{"formula": "TaMoCN", "sg": "P3m1", "case": "+1% biaxial strain in the (0001) plane", "xc": "r2SCAN", "density of states N(E) averaged over approximately EF ± 0.4 eV [states/eV per atom]": 0.404, "strain energy per atom [meV per atom]": 4.768, "mean biaxial stress (tension positive) [GPa]": 6.953}
{"formula": "monoclinic PbZnSe2", "sg": "C2/m, monoclinic", "xc": "PET-MAD-S 1.6 (machine-learned potential)", "K0 [GPa]": 44}
{"formula": "monoclinic MoTiSe3Te", "sg": "Cm, monoclinic", "xc": "r²SCAN+rVV10", "volume per atom [Å³ per atom]": 22.5}
{"formula": "Ti3NbSe3Te5", "sg": "P3m1", "xc": "rev-vdW-DF2", "formation energy per atom [eV per atom]": -0.72}
{"formula": "monoclinic RbAg2AuS2", "sg": "C2/c, monoclinic", "xc": "MACE-MPA-0 (machine-learned potential)", "formation energy per atom [eV per atom]": -0.46}
{"formula": "BSe", "sg": "R-3m", "case": "at 3 GPa", "xc": "LDA", "average electron effective mass [m0]": 0.32}
{"formula": "orthorhombic Li2HgGeS2Se2", "sg": "Fmm2, orthorhombic", "case": "-2% isotropic strain within the (001) plane", "xc": "PBEsol", "volume per atom [Å³ per atom]": 22.1}
{"formula": "rhombohedral SbGaBr6", "sg": "R-3, rhombohedral", "xc": "SevenNet-0 (machine-learned potential)", "lowest zone-center optical phonon frequency (negative if imaginary) [1/cm]": -27.67}
{"formula": "rock-salt yttrium monoselenide", "xc": "PBEsol+SOC", "density of states N(E) averaged over approximately EF ± 0.2 eV [states/eV per atom]": 0.517, "avg. Fermi velocity vF [10⁵ m/s]": 8.137}
{"formula": "orthorhombic IrGa", "sg": "Pnma, orthorhombic", "xc": "PBEsol", "K0 [GPa]": 190}
{"formula": "MgGa2Te4", "sg": "P-42m", "xc": "PBEsol", "volume per atom [Å³ per atom]": 31.4}
{"formula": "TlAgSe", "sg": "P4/nmm", "expt.": "TlAgSe (TiNiSi type, Pnma): density 8.93 g/cm³ (X-ray diffraction)", "xc": "r²SCAN+rVV10", "ρ_calc [g/cm³]": 8.629, "mean distance to the closest neighbouring atom [Å]": 2.924, "a-axis lattice constant [Å]": 4.307, "lattice constant c [Å]": 8.118, "average distance from the Ag site to its 4 nearest neighbors [Å]": 2.769}